compound	case	method	remark	energy change from the stoichiometric interface (relative to F2 at 0 K, uncorrected) [eV per F added]
short-circuited TiN(111)/ZrO$_{2}$(001)/TiN(111) capacitor with a polar Pca2_1 film and Ti-terminated electrodes	8 cation planes thick, rock-salt TiN strained to fit the film, abrupt single-domain model, polarization counted from cubic fluorite, with 1/2 F added for each outermost cation at its top interface, polarized away from the top interface	RPBE on r2SCAN+rVV10 geometries	not checked against measurements; includes any change in the interface's reconstruction	-3.93